- WAlGe in Fdd2: r2SCAN 5d-projected electron count per W site in the occupied bands 5.3, DOS-weighted average of E − EF over occupied W 5d states -2.74 eV, 3p-projected electron count per Al site in the occupied bands 2.1, DOS-weighted average of E − EF over occupied Al 3p states -4.80 eV, 4s-projected electron count per Ge site in the occupied bands 1.2, DOS-weighted average of E − EF over occupied Ge 4s states -9.45 eV